transition-state theory on rev-vdW-DF2//r²SCAN+rVV10 predicts that the etch step (*O)2Si(OH)2 + H2O(g) → (*O)Si(OH)3 + *OH (H2O breaking the Si-O back bond, with a neighbouring group of the surface as the proton's relay) on α-quartz SiO2(0001) with 9.7 geminal silanols per nm² (1.44 nm² cell) (remark: r2SCAN+rVV10 missed its lab check on barriers; a higher saddle may lie on the way) has a common logarithm of the rate in s⁻¹ per empty site for crossing the barrier from the gas at 1 Torr and 25 °C of -21.5, a common logarithm of the rate in s⁻¹ per empty site for crossing the barrier from the gas at 1 Torr and 250 °C of -11.8, a common logarithm of the rate in s⁻¹ per empty site for crossing the barrier from the gas at 1 Torr and 600 °C of -6.5, a log10 of the forward rate constant (s⁻¹) at 25 °C, starting from the adsorbed reactant of -19.1, a log10 of the forward rate constant (s⁻¹) at 250 °C, starting from the adsorbed reactant of -6.0 and a log10 of the forward rate constant (s⁻¹) at 600 °C, starting from the adsorbed reactant of 0.9.

harmonic transition-state theory on rev-vdW-DF2 gives the surface reaction Al(N(CH3)2)2F(ads) → Al(N(CH3)2)F(ads) + N(CH3)2(ads) on RuAl(100) with Al termination (remark: this method missed its lab check on barriers) a log10 k_fwd (s⁻¹) at 200 °C of 0.0, a log10 k_fwd (s⁻¹) at 300 °C of 2.4, a log10 k_fwd (s⁻¹) at 400 °C of 4.1, a common logarithm of the rate constant of the back reaction in s⁻¹ per site, at 300 °C and unit coverages of 10.8 and a log10 of the reactive uptake coefficient per gas-surface collision at T = 300 °C of 0.0.

LAK on r²SCAN geometries gives a Ga atom (bonded to 4 O; 3.33 Å from the defect) at interstitial H (charge +1; as a hydroxyl; nearest metals Ga at 2.4 Å, Zn at 2.4 Å, In at 3.1 Å, Ga at 3.3 Å and Ga at 3.3 Å) in amorphous InGaZnO4 of low density (5.24 g/cm³) (remark: such values missed their lab check; a learned potential made the glass) a ⁷¹Ga NMR quadrupolar coupling parameter C_Q of 24.3 MHz.

transition-state theory on HSE06-D3(BJ)//r²SCAN+rVV10 gives WCl5 adsorbed on a full inhibitor layer of acetic acid (bound by AcOH + NH2* → C2H3O2* + NH3; 4.3 per nm²), less one molecule per cell, on a-Si3N4 with 4.3 NH2/nm² and 4.3 NH/nm² (1.16 nm² cell, gas at 10 Pa) (remark: not checked against measurements; one patch of a glass that a learned potential made; the slab has a lower form; with estimated vibrations) a log10 of the equilibrium fractional coverage by the intact molecule at 400 °C, ignoring reactions of -4.4.

r²SCAN+rVV10 predicts that the reaction Si-CH3 + H2O → Si-OH + CH4 of one molecule with one Si-CH3 bond in amorphous porous organosilicate (SiCOH) with a 2:3 molar ratio of methyl groups to silicon (Si27C18O45H54 structural model) (at one 1.84 Å bond picked as typical, with the attacked Si bonded to 3 O and 1 C, and the leaving C to 3 H and 1 Si at angles of 110°, 111° and 111° to the bond, at the transition state) (remark: the glass is a bond-switching model) has a net charge on the attacked Si by Bader partitioning of 3.20 e, an AIM charge on the departing carbon atom of -0.63 e, an AIM charge on the oxygen atom from the reactant molecule of -1.35 e and a q_Bader(transferred H) of 0.44 e.

r²SCAN-D4/SMD//B3LYP-D4 predicts that H3PO4-promoted Si–N hydrolysis of SiH3-NHSiH3 (H-rich nitride/polysilazane cluster model) in water (3 further explicit waters, etchant at 1 mol/L, associative path) (remark: this method missed its lab check; in ωB97M-V/SMD it lies below a neighboring minimum, so is no barrier from that side) has a Gibbs free energy ΔG at 25 °C of the second transition state, in which the Si–N bond breaks and H is transferred, referenced to infinitely separated reactants of 15.1 kJ mol⁻¹.

LAK with a full core hole on r²SCAN geometries predicts that an O atom (neighbours Ga at 1.87 Å (which has 5 O), In at 2.09 Å (4 O), In at 2.19 Å (5 O); 1.52 Å from the defect) at an O vacancy (charge +2; the missing O was bonded to 2 In, 1 Ga and 1 Zn; nearest metals In at 2.1 Å, Zn at 2.4 Å, Ga at 2.4 Å, In at 2.7 Å and In at 3.5 Å) in amorphous In-Ga-Zn oxide (In:Ga:Zn = 2:1:1) (1 eV broadening, energy scale calibrated to ZnO's measured peak) (remark: such values missed their lab check; a learned potential made the glass; the structure isn't a minimum in HSE06) has a X-ray absorption onset E_onset at the O K edge (0.25 Mb criterion) of 531.65 eV, an absorption-weighted mean photon energy ⟨E⟩ at the O K edge from 528 to 548 eV of 538.59 eV, an E_peak (O K-edge XAS, peak 1 of 4) of 533.6 eV, an energy of the 2nd of 4 peaks in the O K-edge XANES of 537.1 eV, an E_peak (O K-edge absorption, peak 3 of 4) of 539.2 eV and an E_peak (O K-edge XAS, peak 4 of 4) of 544.4 eV.

scalar-relativistic MP2 gives a pair of neutral I and Re atoms in vacuum (lowest electronic state found, spin-unrestricted) (remark: unlike r2SCAN's) a number of spin-up minus spin-down electrons with the atoms 0.6 Å apart of 2.

r2SCAN gives Ca-Hf co-doped h-BN-like AlN (16.7% Ca, 16.7% Hf of cation sites), constrained to be planar (stress-free, one quasi-random Al32Ca8Hf8N48 cell) (remark: not checked against measurements) an a-axis lattice parameter of 3.482 Å and a c lattice parameter of 4.402 Å.

harmonic transition-state theory on optB88-vdW//rev-vdW-DF2 gives the step in which adsorbed RuO(C2H5)F3 and adsorbed H react to give adsorbed RuOF3 and adsorbed C2H6 on Ru(0001) (remark: the same calculation in rev-vdW-DF2 missed its lab check on barriers; only an estimate, as no saddle converged) a lg(k_f/s⁻¹) at 200 °C, site-normalised, unit coverages of 0.2, a lg(k_f/s⁻¹) at 300 °C, site-normalised, unit coverages of 2.5, a lg(k_f/s⁻¹) at 400 °C, site-normalised, unit coverages of 4.1 and a common logarithm of the rate constant of the back reaction in s⁻¹ per site, at 300 °C and unit coverages of 1.3.

RPBE//rev-vdW-DF2 gives CHOH* dissociation to COH* + H* over ε-TaN(10-11) with N termination (remark: not checked against measurements) a ΔE of reaction with adsorbates at infinite separation of -0.47 eV.

HSE06-D3(BJ)//r²SCAN+rVV10 gives the reaction GeH2* → Ge* + H2(g) (elimination from an adsorbed fragment; the group's H leaves with one of its own H atoms) bridging the two atoms of one dimer (Ge and Ge) on otherwise H-covered Ge/Si(001)-(2×1) with 1 ML Ge (2.36 nm² cell) (remark: not checked against measurements) a reaction energy ΔE_r to the isolated products of 0.75 eV.

HSE06 predicts that Ir on Hf's site in monoclinic HfO2 (P21/c) (net spin 1 μB at charge -4 and 0 μB at charge -5, in a metastable form at charge -5) (remark: one charge is never the lowest (negative U); an unsure charge correction; such barriers missed their lab check, and real ones can be far lower) has a height of the crossing point above the initial-state minimum in the configuration coordinate diagram, electron capture at q = -4 of 0.13 eV and a Marcus barrier height for electron trapping at the defect with charge -4 of 0.13 eV.

PBEsol predicts that wurtzite Al0.67Sc0.33N containing 8.33 at.% lanthanum relative to total cations ((0001) film at -3% biaxial strain, one quasi-random Al28Sc16La4N48 cell) (remark: not checked against measurements) has an a-axis lattice parameter of 3.233 Å and a c lattice parameter of 5.248 Å.

HISS predicts that near-interface oxygen vacancy in a-Al2O3/a-In3GaZn2O8 (3.2 Å into the amorphous Al2O3 from interface 2, at a site bonded to 3 Al, Fermi level at the VBM of amorphous In3GaZn2O8, against O2 molecules) (remark: one site in one model; not checked against measurements) has an E^f (q = +1) of 3.47 eV and an E^f (q = 0) of 6.86 eV.

scalar-relativistic Hartree-Fock predicts that an isolated pair of neutral V and Hf atoms (lowest electronic state found, relative to the separate atoms) (remark: not checked against measurements; lacks spin-orbit coupling, which matters here) has a potential energy of interaction with the atoms 1.6 Å apart of 10.47 eV, a potential energy of interaction with the atoms 1.8 Å apart of 5.300 eV and a potential energy of interaction with the atoms 2 Å apart of 3.062 eV.

a collision-limit estimate on r²SCAN-D4//PBE0-D3(BJ) predicts that the gas-phase reaction GeCl3(StBu) → GeCl3 + StBu (remark: not checked against measurements) has a log10 of an upper bound on the high-pressure rate constant in s⁻¹ at 200 °C of -11.6, a log10 of an upper bound on the high-pressure rate constant in s⁻¹ at 300 °C of -6.2 and a log10 of an upper bound on the high-pressure rate constant in s⁻¹ at 400 °C of -2.3.

LAK on r²SCAN geometries gives 4H-SiC:In (P63mc, [In] = 1.3×10²¹ cm⁻³, 2.78% of Si sites) (periodic array of neutral dopants, site beside 4 C (hexagonal), at the undoped r2SCAN lattice, site symmetry 3m, no spin-orbit coupling) (remark: not checked against measurements; another form is close in energy, and other methods may prefer it; its carriers are neither clearly free nor bound) a shift upon doping of the lowest component of the split minority-spin CBM of 0.048 eV, a share of the minority-spin CBM spectral weight carried by the lowest split level of 83 %, an energy shift on doping of the second-lowest component of the split conduction band minimum in the minority-spin channel of 0.250 eV and a spectral weight of the 2nd-lowest sublevel of the split CB edge for minority spin of 14 %.

HSE06 on r²SCAN geometries predicts that the inversion domain boundary of the type IDB* on (10-10) in SiC (P63mc) (remark: not checked against measurements) has a fault energy per unit area of 473 mJ/m².

ωB97M-V//ωB97X-D3(BJ) predicts that the gas-phase dissociation ZnMe(GeH3)⁻ → ZnMe + GeH3⁻ (remark: not checked against measurements) has a fragmentation energy at 0 K of 1.29 eV.

rev-vdW-DF2 predicts that the reaction Ir(acac)* → Ir(CH3C(O)CC(CH3)O)* + H* on Ir(211) (acac: acetylacetonate) has a TS C···H distance (bond cleavage) of 1.51 Å, an absolute value of the transition-state imaginary frequency, frozen slab of 919 cm^-1, a net QTAIM charge on the adsorbate in the transition state of -0.27 e and a ZPE(TS) − ZPE(reactant state) of -0.13 eV.

optB88-vdW//rev-vdW-DF2 predicts that the reaction ZrCl4* → ZrCl3* + Cl* on Si-terminated ZrSi2(021) (axes c < a < b) (remark: the same calculation in rev-vdW-DF2 missed its lab check; the barrier may be too low, as DFT didn't follow the whole path) has a reaction barrier measured from the adsorbed reactant of 0.15 eV and a TS energy vs. gas-phase reactant of -1.47 eV.

transition-state theory with Eckart tunneling on ωB97M-V//ωB97X-D3(BJ) predicts that the abstraction TiCl4(g) + SiCl3(g) → TiCl3(g) + SiCl4(g) (remark: not checked against measurements; overstated, as the saddle lies below the reactants) has a log10 of the bimolecular rate constant in cm³/(molecule·s) at 100 °C (high-pressure limit) of -14.6, a log10 of the bimolecular rate constant in cm³/(molecule·s) at 200 °C (high-pressure limit) of -14.8, a log10 of the bimolecular rate constant in cm³/(molecule·s) at 300 °C (high-pressure limit) of -14.8 and a log10 of the bimolecular rate constant in cm³/(molecule·s) at 400 °C (high-pressure limit) of -14.8.

a collision-limit estimate on PBE0-D3(BJ) gives the gas-phase reaction Mn(CO)4 → Mn(CO)3 + CO (remark: not checked against measurements; the functionals disagree widely; a ground state's spin is unsure) a log10 of an upper bound on the high-pressure rate constant in s⁻¹ at 200 °C of 5.1, a log10 of an upper bound on the high-pressure rate constant in s⁻¹ at 300 °C of 7.6 and a log10 of an upper bound on the high-pressure rate constant in s⁻¹ at 400 °C of 9.3.